First-principles data

| formula | symmetry | system | functional | result |
|---|---|---|---|---|
| cubic ordered In0.75Al0.25N | P-43m, no. 215 | under biaxial strain of +2% in the (001) plane, other dimensions fixed | PBE0 | calculated minimum direct band gap 1.964 eV |
| triclinic Pb3PO4F3 | P1, no. 1 | - | PBEsol | calculated minimum direct band gap 3.907 eV |
| triclinic GePb2Si2C4Sn | P1, no. 1 | uniaxial ε_[001] = +1%, ε⊥ = 0 | HSE06 | calculated minimum direct band gap 1.219 eV; energy relative to the unstrained structure 1.327 meV atom⁻¹; uniaxial stress (tension positive) 2.631 GPa |
| tetragonal ordered MgS0.2Te0.8 | I-4m2, no. 119 | - | HSE06 | calculated minimum direct band gap 3.032 eV |